Q: What does evGW@r2SCAN give for Sn2Pt2S6TeSe in Cm?
A: The computed energy gap is 1.6 eV.